We ran PBEsol on Ru₅Ni (No. 187) (at 10 GPa) and found that its density of states within about 0.2 eV of the Fermi level is 0.920 states/eV per atom.

When Sc₄Co (No. 87) (+0.5% biaxial strain in the (100) plane) is calculated with HSE06, the density of states within about 0.2 eV of the Fermi level is 0.793 states/eV per atom, the energy relative to the unstrained cell is 0.030 meV/atom and the mean in-plane stress, positive in tension is 0.288 GPa.

When Ti₃IrCo₂ (No. 123) is calculated with r2SCAN, the density of states within about 0.2 eV of the Fermi level is 0.676 states/eV per atom, the spin polarisation near the Fermi level is 65.18 % and the largest spin moment on one atom is 1.514 μB.

When SrAuCuGe₂ (No. 119) (+2.25% biaxial strain in the (001) plane, other dimensions held) is calculated with MS-B86bl, the density of states within about 0.2 eV of the Fermi level is 0.326 states/eV per atom, the energy relative to the unstrained cell is 8.454 meV/atom and the mean in-plane stress, positive in tension is 3.213 GPa.